r2SCAN+rVV10 gives butanethiol adsorbed on dried amorphous SiO2, with strained, exposed Si and 1.4 free OH per nm² (1.45 nm² cell) (remark: one patch of a glass that a learned potential made; the slab has a lower form) a nearest-neighbour distance from the molecule's S to surface Si of 2.32 Å and a Q_Bader(adsorbate) of 0.10 e.